{"compound": "β-molybdenum digermanide", "space_group": "I4/mmm, tetragonal", "system": "-1.6% uniaxial strain along [001]", "method": "r²SCAN", "lattice constant a [Å]": 3.330, "lattice constant c [Å]": 8.059, "density [g/cm³]": 8.966, "mean distance to the nearest neighbour [Å]": 2.641, "shortest distance from Ge to its first shell of neighbours [Å]": 2.615, "longest distance from Ge to its first shell of neighbours [Å]": 2.747, "measured": "unstrained MoGe2 (β, I4/mmm): a = 3.313, c = 8.195 Å (X-ray diffraction); unstrained MoGe2 (β, MoSi2 type, I4/mmm): density 8.91 g/cm³ (calculated from X-ray cell)"}
{"compound": "Al2Cl2I3Br", "space_group": "P1", "method": "MACE-MPA-0+D3(BJ) (machine-learned potential)", "bulk modulus [GPa]": 15}
{"compound": "V2SiMoC4", "space_group": "P3m1, trigonal", "system": "-1% biaxial strain in the (0001) plane", "method": "GGA-PBEsol", "density of states within about 0.2 eV of the Fermi level [states/eV per atom]": 0.515, "energy relative to the unstrained cell [meV/atom]": 1.909, "mean in-plane stress, positive in tension [GPa]": -2.680}
{"compound": "silver aluminum tin telluride AgAlSnTe4", "space_group": "I-4, tetragonal", "method": "WC", "computed smallest direct gap [eV]": 0.780}
{"compound": "cesium barium magnesium sulfide Cs2BaMg2S4", "space_group": "C2/m, monoclinic", "method": "GGA-PBEsol", "static dielectric constant": 9}
{"compound": "Ti3WNi2", "space_group": "P4/mmm", "system": "on the lattice of Ti3WIr2", "method": "HSE", "computed band gap [eV]": 0.0}
{"compound": "Zn2ScSbS5O", "space_group": "P1, triclinic", "method": "r²SCAN", "highest zone-centre vibration of the computed cell [cm⁻¹]": 556.3, "energy of mixing from ScZn2SbO6 and ScZn2SbS6 in the R3 structure [meV/atom]": 21.79}
{"compound": "Pb5Se4Te", "space_group": "R-3m, rhombohedral", "method": "HISS+SOC", "computed band gap [eV]": 0.2}